DFT results

Formula; Space group; System; Method; Remark; Total spin magnetic moment of the cell [μ_B]; max. atomic spin moment ms [μ_B]
WMoS3Se; P3m1, no. 156; neutral vacancy on the W sublattice (V_{W}) (site 1 of 2), 36-atom supercell; PBE+D3(BJ); doubtful; 0.189; 0.019
Sc2InAlN4; I-4m2, no. 119; substitutional Cd impurity at the Sc site (Cd_{Sc}) (site 1 of 2), 1 of 8 replaced; DFT (PBEsol); doubtful; 0.443; 0.061